Computed values

rev-vdW-DF2 predicts that Ni(CH3CH(CH3)NC(CH3)NC(CH3)CH3) adsorbed on Ni-terminated δ-Ni2Si(100) (axes b < a < c) has an internal Ni-N bond length of the adsorbate of 1.92 angstrom.